| Formula | Case | Theory | Remark | Result |
|---|---|---|---|---|
| amorphous SiO2 surface carrying 4.1 × 10¹⁴ OH/cm² | band of the O-H stretch of weakly hydrogen-bonded OH bonded to Hf and Si (one mode per cell) at the reacting site before the step (O)2HfCl2* + H2O → (O)2HfCl(OH)* + HCl (earlier: HfCl4 binds at O-H and loses Cl as HCl, then the grafted group loses Cl as HCl to another O-H), supercell cross-section 1.5 nm² | DFT-PBEsol | not checked against measurements; one small patch, and a learned potential made the glass; rough, from few k-points | infrared intensity per cell, sum of the two in-plane polarizations 240 km/mol |
| H-covered Si(001)-2×1 | band of the rock of SiH2 bonded to two Si (one mode per cell) at the reacting site before the step H* + H* → H2(g) (with both atoms from the first of two neighbouring top atoms that aren't dimerised (SiH-H and SiH-H); each site atom also has an outer H), 2.4 nm² cell | DFT-PBEsol | not checked against measurements; less sure, as it couples to atoms that were held | absolute IR intensity A per cell (E-field perpendicular to the surface) 0.0 km/mol |
| amorphous InGaZnO4 surface carrying 6.9 × 10¹⁴ OH/cm² | band of the bend of OH bonded to Hf and In (the lower in wavenumber of 2 such; one mode per cell) at the reacting site before the step O-H* + O-HfCl3* → (O)2HfCl2* + HCl (earlier: HfCl4 binds at O-H and loses Cl as HCl), supercell cross-section 1.2 nm² | rev-vdW-DF2 | not checked against measurements; one small patch, and a learned potential made the glass | absolute IR intensity A per cell (E-field perpendicular to the surface) 48 km/mol |
| β-Si3N4(0001) with NH2 and NH coverages of 6.0 and 6.0 nm⁻² | band of the symmetric N-H stretch of weakly hydrogen-bonded NH2 bonded to Si (one mode per cell) at the reacting site before the step N-HfCl(NH2)2* + NH3 → N-Hf(NH2)3* + HCl (earlier: HfCl4 binds at N-H and loses Cl as HCl, then NH3 replaces the grafted group's Cl with NH2, releasing HCl (twice)), supercell cross-section 1.5 nm² | r2SCAN+rVV10 | not checked against measurements | absolute IR intensity A per cell (E-field perpendicular to the surface) 1.7 km/mol |
| Ru(0001) (clean) | band of the skeletal bend at W bonded to five F and three Ru (mixed with the Ru-F stretch of F bonded to Ru and W; the lower in wavenumber of 2 such; one mode per cell) at the reacting site after the step WF6 → WF5* + F*, supercell cross-section 1.0 nm² | DFT-PBEsol | not checked against measurements; the product may have lower forms | absolute IR intensity A per cell (E-field perpendicular to the surface) 10 km/mol |
| bare Mo(110) | band of the antisymmetric deformation of CH3 bonded to Si (2 modes per cell) at the reacting site after the step SiHMe3 → SiMe3* + H*, 1.1 nm² cell | r2SCAN+rVV10 | not checked against measurements; the product may have lower forms | absolute IR intensity A per cell (E-field perpendicular to the surface) 0.5 km/mol |
| hydroxyl-terminated α-Al2O3(0001) (15.3 μ-OH/nm²) | band of the Mo-F stretch of F bonded to Mo (one mode per cell) at the reacting site after the step O-H* + (O)2MoF4* → (O)3MoF3* + HF (earlier: MoF6 binds at O-H and loses F as HF, then the grafted group loses F as HF to another O-H), supercell cross-section 1.4 nm² | DFT-PBEsol | not checked against measurements; the product may have lower forms; less sure, as it couples to atoms that were held | absolute IR intensity A per cell (E-field perpendicular to the surface) 63 km/mol |
| hydroxylated monoclinic HfO2(-111), with 2.3 terminal OH and 2.3 bridging OH per nm² | band of the antisymmetric Hf-O stretch of OH bonded to two Hf (mixed with the Hf-F stretch of F bonded to Hf and W; one mode per cell) at the reacting site after the step O-H* + WF6 → O-WF5* + HF, 1.3 nm² cell | rev-vdW-DF2 | not checked against measurements; other bonds also changed, which the equation doesn't show; the product may have lower forms; less sure, as it couples to atoms that were held | absolute IR intensity A per cell (E-field perpendicular to the surface) 5.1 km/mol |